The Au$_{Hf}$ defect in monoclinic HfO$_2$ (space group P2$_1$/c) (net spin 0 μB at charge -1 and 1 μB at charge -2) was studied in DD-r²SCAN (remark: such barriers missed their lab check, and real ones can be far lower), where its classical electron capture barrier at charge -1 from the configuration coordinate diagram equals 0.38 eV and its Marcus-theory energy barrier to electron capture, initial charge -1 equals 0.37 eV.